{"compound": "GaAl2As3", "space_group": "P3m1", "system": "(11-20) surface plane, 8.0 Å thick film", "method": "DFT-r2SCAN", "average nearest-neighbor distance [Å]": 2.431, "film thickness t from the outermost nuclear positions [Å]": 6.498, "minimum distance between any two atoms [Å]": 2.418}
{"compound": "GaAlAsSb", "space_group": "P3m1", "system": "(11-20) surface plane, 4.2 Å thick film", "method": "DFT-PBEsol", "average nearest-neighbor distance [Å]": 2.458, "film thickness t from the outermost nuclear positions [Å]": 2.929, "minimum distance between any two atoms [Å]": 2.396}
{"compound": "Cs2LiVS4", "space_group": "Fddd", "system": "(100) surface plane, 7.3 Å thick film", "method": "DFT-PBEsol", "average nearest-neighbor distance [Å]": 2.466, "film thickness t from the outermost nuclear positions [Å]": 6.649, "minimum distance between any two atoms [Å]": 2.081}
{"compound": "Ce2NiSi3", "space_group": "P-6m2", "system": "(11-20) surface, 6.0 Å film", "method": "DFT-PBEsol", "average nearest-neighbor distance [Å]": 2.496, "film thickness t from the outermost nuclear positions [Å]": 4.138, "minimum distance between any two atoms [Å]": 2.244}
{"compound": "CaF2-type CoSi2", "system": "(111) surface plane, 6.2 Å thick film", "method": "DFT-PBEsol", "average nearest-neighbor distance [Å]": 2.284, "film thickness t from the outermost nuclear positions [Å]": 4.442, "minimum distance between any two atoms [Å]": 2.276}
{"compound": "Si2CGe", "space_group": "P3m1", "system": "(11-20) surface, 5.1 Å film", "method": "DFT-PBEsol", "average nearest-neighbor distance [Å]": 1.989, "film thickness t from the outermost nuclear positions [Å]": 4.587, "minimum distance between any two atoms [Å]": 1.794}
{"compound": "Fe4Co", "space_group": "C2/m", "system": "(100) surface plane, 6.9 Å thick film", "method": "DFT-PBEsol", "remark": "doubtful", "average nearest-neighbor distance [Å]": 2.330, "film thickness t from the outermost nuclear positions [Å]": 6.033, "minimum distance between any two atoms [Å]": 2.293}
{"compound": "Ni2SeTe", "space_group": "R3m", "system": "2D sheet, 1 ML", "method": "PBE+D3(BJ)", "average nearest-neighbor distance [Å]": 2.372, "thickness between the outermost atoms [Å]": 3.558, "a [Å]": 3.716}
{"compound": "alpha-W", "system": "(311) surface plane, 4.8 Å thick film", "method": "DFT-PBE", "average nearest-neighbor distance [Å]": 2.485, "film thickness t from the outermost nuclear positions [Å]": 3.609, "minimum distance between any two atoms [Å]": 2.452}
{"compound": "TiO2", "system": "(110)-oriented film, around 10 angstroms thick, outermost oxygen swapped out for selenium", "method": "DFT-PBE", "average nearest-neighbor distance [Å]": 1.998, "thickness between the outermost atoms [Å]": 10.86, "distance from a substituent to the closest unsubstituted atom of the slab [Å]": 2.555}
{"compound": "InGaNAs", "space_group": "R3m", "system": "(11-20) surface, 3.8 Å film", "method": "DFT-PBE", "average nearest-neighbor distance [Å]": 2.064, "film thickness t from the outermost nuclear positions [Å]": 2.886, "minimum distance between any two atoms [Å]": 1.867}
{"compound": "WGe2", "space_group": "I4/mmm", "system": "(110) surface, 14.0 Å film", "method": "DFT-PBEsol", "average nearest-neighbor distance [Å]": 2.600, "film thickness t from the outermost nuclear positions [Å]": 11.92, "minimum distance between any two atoms [Å]": 2.537}
{"compound": "SrCd2Sb2", "space_group": "P-3m1", "system": "(11-20) surface plane, 9.4 Å thick film", "method": "DFT-PBEsol", "average nearest-neighbor distance [Å]": 2.924, "film thickness t from the outermost nuclear positions [Å]": 7.522, "minimum distance between any two atoms [Å]": 2.816}
{"compound": "WZ AlAs", "system": "(10-10) surface plane, 10.5 Å thick film", "method": "DFT-PBE", "average nearest-neighbor distance [Å]": 2.444, "film thickness t from the outermost nuclear positions [Å]": 8.694, "minimum distance between any two atoms [Å]": 2.378}
{"compound": "HfNb3N4", "space_group": "Imm2", "system": "(100) surface, 4.5 Å film", "method": "DFT-PBE", "average nearest-neighbor distance [Å]": 2.044, "film thickness t from the outermost nuclear positions [Å]": 2.955, "minimum distance between any two atoms [Å]": 1.995}
{"compound": "SrCu2O3", "space_group": "Cmmm", "system": "(100) surface, 8.0 Å film", "method": "DFT-PBE", "average nearest-neighbor distance [Å]": 2.000, "film thickness t from the outermost nuclear positions [Å]": 6.189, "minimum distance between any two atoms [Å]": 1.881}